Computed values

## zinc-blende ZnSe (F-43m), As on Se's site, net spin 1 μB at charge 0 and 0 μB at charge -1
DD-r2SCAN results
remark: the carrier changes its orbital on the way; from an extrapolated curve; such barriers missed their lab check, and real ones can be far lower
classical activation energy for hole capture at charge -1, from the CC diagram: 0.17 eV

## MgO (Fm-3m), Ge on Mg's site, net spin 1 μB at charge +1 and 0 μB at charge 0
HSE06 hybrid DFT results
remark: one charge is never the lowest (negative U); from an extrapolated curve; such barriers missed their lab check, and real ones can be far lower
classical barrier for electron capture at charge state +1 (configuration-coordinate diagram): 0.26 eV

## cubic Y2O3 (Ia-3), Al_Y, on Y bonded to 6 O at 2.28 Å on average, magnetization 2 μB per cell at charge +2 and 1 μB per cell at charge +1
HISS results
remark: the host also self-traps holes; such barriers missed their lab check, and real ones can be far lower
classical activation energy for hole capture at charge +1, from the CC diagram: 0.01 eV
nonradiative hole capture barrier in the Marcus approximation, charge state +1 before capture: 0.01 eV

## In1 P1, Na_In, spin-polarized, total moment 0 μB at charge state 0 and 1 μB at charge state -1
HSE06 hybrid DFT results
remark: the spin is unsure; one vibration describes it poorly; from an extrapolated curve; such barriers missed their lab check, and real ones can be far lower
classical activation energy for hole capture at charge -1, from the CC diagram: 0.45 eV

## rutile TiO2, Y_Ti, spin-polarized, total moment 1 μB at charge state 0 and 0 μB at charge state -1
HSE06 hybrid DFT results
remark: depends on the cell's size; the host also self-traps holes; from an extrapolated curve; such barriers missed their lab check, and real ones can be far lower
classical activation energy for hole capture at charge -1, from the CC diagram: 0.19 eV
nonradiative hole capture barrier in the Marcus approximation, charge state -1 before capture: 0.19 eV

## monoclinic HfO2 (P21/c), Nb on Hf's site next to Si on Hf's site, net spin 1 μB at charge +2 and 0 μB at charge +1
HISS results
remark: the same atoms are lower as another defect; the host also self-traps holes; such barriers missed their lab check, and real ones can be far lower
classical activation energy for hole capture at charge +1, from the CC diagram: 0.04 eV
nonradiative hole capture barrier in the Marcus approximation, charge state +1 before capture: 0.05 eV

## α-quartz SiO2 (P3221), P on Si's site next to a vacancy of Si, net spin 0 μB at charge -1 and 1 μB at charge -2
HISS results
remark: a lower electronic state was found; one charge is never the lowest (negative U); one vibration describes it poorly; such barriers missed their lab check, and real ones can be far lower
classical barrier for electron capture at charge state -1 (configuration-coordinate diagram): 0.21 eV

## beta-Si3N4, Al_Si–H_i, N↑ − N↓ equivalent to 0 μB at q = 0 and 1 μB at q = -1, higher-lying local minimum at q = -1
HSE06 hybrid DFT results
remark: one charge is never the lowest (negative U); from an extrapolated curve; such barriers missed their lab check, and real ones can be far lower
classical barrier for electron capture at charge state 0 (configuration-coordinate diagram): 0.32 eV
Marcus barrier height for electron trapping at the defect with charge 0: 0.35 eV

## Ga1 Sb1, V_Ga, spin-polarized, total moment 2 μB at charge state -1 and 1 μB at charge state -2
HISS results
remark: the spin is unsure; from an extrapolated curve; such barriers missed their lab check, and real ones can be far lower
classical barrier for electron capture at charge state -1 (configuration-coordinate diagram): 0.46 eV
classical activation energy for hole capture at charge -2, from the CC diagram: 0.33 eV

## Ga1 In1 O4 Zn1 (P2/m), Zn_Ga–V_Ga, ordered cations, spin moment of 2 μB in the 0 charge state and 1 μB in the -1 charge state
DD-r2SCAN results
remark: the carrier changes its orbital on the way; one vibration describes it poorly; such barriers missed their lab check, and real ones can be far lower
classical barrier for electron capture at charge state 0 (configuration-coordinate diagram): 0.00 eV
Marcus barrier height for electron trapping at the defect with charge 0: 0.01 eV
nonradiative hole capture barrier in the Marcus approximation, charge state -1 before capture: 0.03 eV

## Si, C_Si–Cl_i, spin-polarized, total moment 0 μB at charge state +1 and 1 μB at charge state 0
DD-r2SCAN results
remark: such barriers missed their lab check, and real ones can be far lower
classical activation energy for hole capture at charge 0, from the CC diagram: 1.12 eV

## alpha-Al2O3, Pt_Al, spin-polarized, total moment 1 μB at charge state 0 and 2 μB at charge state -1
HSE06 hybrid DFT results
remark: such barriers missed their lab check, and real ones can be far lower
classical barrier for electron capture at charge state 0 (configuration-coordinate diagram): 0.38 eV
Marcus barrier height for electron trapping at the defect with charge 0: 0.42 eV
nonradiative hole capture barrier in the Marcus approximation, charge state -1 before capture: 1.42 eV